Formula, System, Functional, Remark, Result
the reaction Hf(NH3)Cl3* → Hf(NH2)Cl3* + H* on Hf/N-terminated HfN(100), -, optB88-vdW//rev-vdW-DF2, "the same calculation in rev-vdW-DF2 missed its lab check; the barrier may be too low, as DFT didn't follow the whole path", activation barrier from the adsorbed reactant 0.25 eV
elementary step TaF5* → TaF4* + F* on the Al-terminated (110) surface of Al3Ta at a preadsorbed Al coverage of 17.2 nm⁻², simulation cell of 1.4 nm² in the surface plane, rev-vdW-DF2, this method missed its lab check on clean surfaces' barriers, "activation barrier from the adsorbed reactant 0.27 eV; energy of the transition state relative to the gas-phase reactant -0.60 eV; energy of the transition state less that on the clean surface, both relative to the gas 1.50 eV"
reaction RhCp(CO)2* → RhCp(CO)* + CO* on Rh(211) precovered with 7.3 CO per nm², simulation cell of 1.78 nm² in the surface plane, rev-vdW-DF2, this method missed its lab check on clean surfaces' barriers, "activation barrier from the adsorbed reactant 0.14 eV; energy of the transition state relative to the gas-phase reactant -3.34 eV; energy of the transition state less that on the clean surface, both relative to the gas 1.27 eV"
SiH2I2* → SiH2I* + I* on Ru/Si-terminated RuSi(110) (CsCl-type) with 7.2 Cl per nm² already adsorbed, simulation cell of 0.97 nm² in the surface plane, RPBE//rev-vdW-DF2, "the layer rearranges into a higher form than its reference, and a lower one may exist; an adsorbed state may be short-lived; the surface itself rearranges; only an estimate, as no saddle converged; the reactant is unbound in this method, so this means little", activation barrier from the adsorbed reactant 0.91 eV
the reaction MoOCl3* → MoCl3* + O* on Mo(110) precovered with 7.1 CH3 per nm², 1.12 nm² cell, r2SCAN+rVV10//rev-vdW-DF2, "the same calculation in rev-vdW-DF2 missed its lab check on clean surfaces' barriers; the layer rearranges into a higher form than its reference, and a lower one may exist; the saddle has no imaginary mode on a rigid slab; further bonds break past the saddle", activation barrier from the adsorbed reactant 0.53 eV
"splitting of surface-bound TiBr2 into surface-bound TiBr and one bromine adatom on the silicon/titanium-terminated (131) face of C54 TiSi2 (a-axis shortest, c-axis longest)", -, r2SCAN+rVV10//rev-vdW-DF2, the same calculation in rev-vdW-DF2 missed its lab check; the saddle has no imaginary mode on a rigid slab, activation barrier from the adsorbed reactant 1.04 eV
reaction SiH2I2* → SiHI2* + H* on Ni/Si-terminated NiSi(111) precovered with 1.9 (EtCp) per nm², simulation cell of 1.54 nm² in the surface plane, rev-vdW-DF2, this method missed its lab check on clean surfaces' barriers; the saddle has no imaginary mode on a rigid slab, activation barrier from the adsorbed reactant 0.03 eV; reverse activation barrier from the separately adsorbed products 1.13 eV; energy of the transition state relative to the gas-phase reactant -0.97 eV
the reaction SiHOC(CH3)(CHC(CH3)(O))* → SiOC(CH3)(CHC(CH3)(O))* + H* on Ru(10-11), -, optB88-vdW//rev-vdW-DF2, the same calculation in rev-vdW-DF2 missed its lab check; the saddle is mainly another motion than the bond's breaking, activation barrier from the adsorbed reactant 0.09 eV